{"formula": "CH2OH adsorbate on Ru(0001) predosed with 1.3 dmbd per square nanometre", "case": "1.59 nm² cell, dmbd: 2,3-dimethylbutadiene", "xc": "r2SCAN+rVV10//rev-vdW-DF2", "remark": "the same calculation in rev-vdW-DF2 missed its lab check on clean surfaces; the clean surface's cell may differ in width", "adsorption energy difference from the bare surface (positive if weaker) [eV]": 0.18}
{"formula": "(2×1)-reconstructed Si(100) surface with each dimer atom capped by a single H", "case": "etch step Br2(g) → Br (held as an anion, near the surface but with no covalent bond to it) + Br (on a further Si and its neighbour Si), with the surface's Si-Si parted (the first reaction of Br2 near the Si-Si dimer bond of (*Si)2(*SiH)SiBr), in-plane cell area of 1.18 nm²", "xc": "RPBE//r2SCAN+rVV10", "remark": "not checked against measurements", "initial-state adsorption energy Ead (negative for binding) [eV]": 0.10, "relative energy of the product (separated reactants = 0) [eV]": 0.76}
{"formula": "alpha-quartz SiO2", "sg": "P3221", "case": "interstitial B, net spin 1 μB at charge 0 and 0 μB at charge -1, in a metastable form at charge 0", "xc": "DD-r2SCAN", "remark": "one charge is never the lowest (negative U)", "trap level Et − Ev (-1/0) [eV]": 6.16, "trap depth Ec − Et (-1/0) [eV]": 4.42}
{"formula": "hydroxylated monoclinic HfO2(-111), with 2.3 terminal OH and 2.3 bridging OH per nm²", "case": "band of the antisymmetric Hf-O stretch of O bonded to three Hf (mixed with the skeletal bend at Hf bonded to seven O; antisymmetric Hf-O stretch of O bonded to two Hf; one mode per cell) at the reacting site before the step (O)2HfCl2* + H2O → (O)2HfCl(OH)* + HCl (earlier: HfCl4 binds at O-H and loses Cl as HCl, then the grafted group loses Cl as HCl to another O-H), 1.3 nm² cell", "xc": "r2SCAN+rVV10", "remark": "such values missed their lab check in r2SCAN+rVV10; less sure, as it couples to atoms that were held", "wave number (harmonic) [1/cm]": 622, "ν̃_harm with H replaced by ²H [1/cm]": 622}
{"formula": "splitting of the Si–H bond of the silicon-mimicking cluster Si(SiH3)(OH)2-H by a water molecule with H3PO4 assisting in aqueous media", "case": "3 additional explicit H₂O, etchant at 1 mol L⁻¹, associative reaction path", "xc": "LC-ωPBE-D3(BJ)/SMD//B3LYP-D4", "remark": "this method missed its lab check", "Gibbs energy of activation at 25 °C taken as the largest increase from the reactants or any preceding minimum [kJ mol⁻¹]": 91.2, "base-10 logarithm of the per-bond Eyring rate in s⁻¹ at 25 °C and an etchant concentration of 1 mol L⁻¹": -3.2}
{"formula": "amorphous multicomponent oxide with In, Ga and Zn cations in a mole ratio of 10:1:1", "case": "O atom (bonded to 3 In; 2.96 Å from the defect) at an O vacancy holding one H (charge +1; as H on metal; the missing O was bonded to 3 In and 1 Ga; nearest metals Ga at 1.9 Å, In at 2.3 Å, In at 2.5 Å, In at 2.8 Å and In at 3.5 Å)", "xc": "HSE06 on r2SCAN geometries", "remark": "such values missed their lab check; a learned potential made the glass", "NQCC C_Q for ¹⁷O [MHz]": 4.26}
{"formula": "SnS2-supported SnSSe layer (Se-Sn-S bottom to top) in the registry halfway between AbC AcB and AbC BaC", "case": "stacking order: bottom → top, anions: uppercase, in-plane lattices: strained to match", "xc": "optB86b-vdW", "remark": "not checked against measurements", "ΔV (top vacuum − bottom vacuum) [mV]": -256.9}
{"formula": "HfZrO4", "sg": "Pc", "case": "N on O's site next to W on Hf's site, polar orthorhombic phase, Hf and Zr in alternate (001) planes, charge -1, spin 1, on the O site with 2 Hf and 2 Zr at a mean 2.19 Å, about C1 symmetry, nucleus: Zr with 6 O at 2.07 to 2.27 Å and 1 N at 2.09 Å, 3.4 Å from the atom with the most spin", "xc": "DD-PBE0 on HSE06 geometries", "remark": "not checked against measurements", "quadrupole interaction constant eQV_zz/h for zirconium-91 [MHz]": 29.1}
{"formula": "amorphous In-Ga-Zn oxide (In:Ga:Zn = 2:3:1)", "case": "O atom (bonded to 2 Ga and 1 Zn; 2.88 Å from the defect) at an O vacancy holding two H (charge 0; as two H on metals; the missing O was bonded to 1 In and 2 Ga; nearest metals In at 1.9 Å, Ga at 2.0 Å, Ga at 2.5 Å, Ga at 3.2 Å and Ga at 3.6 Å)", "xc": "LAK on r2SCAN geometries", "remark": "such values missed their lab check; a learned potential made the glass; includes a lasting rearrangement of the glass", "NQCC C_Q for ¹⁷O [MHz]": 4.78}
{"formula": "the aqueous cleavage of the Ga-O bond of Ga(OH)2(H2O)-OSn(OH)3 (a cluster model of an oxide of In, Ga, Zn or Sn, such as IGZO or ITO) by acid hydrolysis with H3O⁺", "case": "3 further explicit waters, etchant at 1 mol/L, hydrolysis", "xc": "ωB97M-V/C-PCM//B3LYP-D4", "remark": "this method missed its lab check; a structure keeps a stray imaginary mode; includes the metal's uptake of water; the metal may hold too few waters; forms with a further bridge, which can be much lower, were left out", "ΔGRC relative to isolated reactants (T = 25 °C) [kJ mol⁻¹]": -87.0}
{"formula": "bare C54-TiSi2(001)", "case": "F atom (bonded to C, and to Ti of the surface) of intact adsorbed CF3, coverage 0.64 per nm²", "xc": "r2SCAN on r2SCAN+rVV10 geometries", "remark": "the thin slab distorts; the surface is metastable, as it has a lower form", "F Bader charge (ground state) [e]": -0.67, "Bader charge on core-ionised F, counting the hole's positive charge [e]": 0.00, "Bader electron gain ΔN of the adsorbate in response to core ionization (overestimates the transferred charge)": 0.40}
{"formula": "otherwise adsorbate-free GaSb(110) surface", "case": "reaction AsH2C(CH3)3(g) + CH3* → AsHC(CH3)3* + CH4(g) (exchange with a surface group; the molecule's H atom bonds to the surface group's C atom, and the rest of the molecule stays on the surface) at a surface Ga atom, H bonded to a neighbouring Sb, A = 1.58 nm² per cell", "xc": "r2SCAN+rVV10", "transition-state Bader charge of the reacting Ga atom [e]": 0.59, "transition-state Bader charge of the reacting C atom [e]": -0.45, "transition-state Bader charge of the reacting As atom [e]": 0.29, "transition-state Bader charge of the reacting H atom [e]": 0.17}
{"formula": "P4mm KNbO3(001) ferroelectric capacitor with SrO-terminated SrMoO3(001) top and bottom electrodes in short circuit", "case": "17 cation planes thick, ending in NbO2, cubic perovskite SrMoO3 strained to fit the film, started as one domain, polarity named as it started, at the interface that the polarization points toward", "xc": "r2SCAN+rVV10", "remark": "not checked against measurements; the film split into two opposed domains, so its polarization and field are only means", "areal density of contacts between niobium in the film and strontium in the electrode [per nm²]": 25.4, "minimum distance between Nb in the film and Sr in the electrode [Å]": 3.47, "avg. contact length, film Nb to electrode Sr [Å]": 3.47, "areal density of contacts between potassium in the film and strontium in the electrode [per nm²]": 6.3, "minimum distance between K in the film and Sr in the electrode [Å]": 4.05, "avg. contact length, film K to electrode Sr [Å]": 4.05}
{"formula": "non-crystalline InGaZnO4 formed by cooling at 3 kelvin per picosecond", "case": "O atom (bonded to 1 In, 1 Ga and 1 Zn; 2.93 Å from the defect) at an O vacancy holding one H (charge -1; as H on metal; the missing O was bonded to 2 In and 1 Zn; nearest metals In at 1.8 Å, In at 1.9 Å, Zn at 2.2 Å, Ga at 3.3 Å and Zn at 3.5 Å)", "xc": "r2SCAN meta-GGA", "remark": "such values missed their lab check; a learned potential made the glass; it may ionize in a larger cell; metals trap two of the electrons, and in HSE06 such forms are almost never as stable as charge +1", "NQCC C_Q for ¹⁷O [MHz]": 5.66, "asymmetry parameter of the nuclear quadrupole interaction": 0.16}
{"formula": "bare Co(0001)", "case": "ordered monolayer of the thiol C11H22S (R-SH → RS* + ½ H2, R = undec-10-enyl), 4.76 molecules per nm², 1 per cell", "xc": "BEEF-vdW on rev-vdW-DF2 geometries", "remark": "this kind of calculation missed its lab check; such changes were mostly too negative", "work function change upon coating [eV]": -1.30}
{"formula": "zinc-blende GaP", "sg": "F-43m", "case": "P-site Sn (Sn_{P}), charge 0, spin 1/2, about C1 symmetry, nucleus: P with 4 Ga at 2.34 to 2.37 Å, 3.94 Å from the atom with the most spin", "xc": "r2SCAN on HSE06 geometries", "Voronoi spin population of the atom [electrons]": 0.048}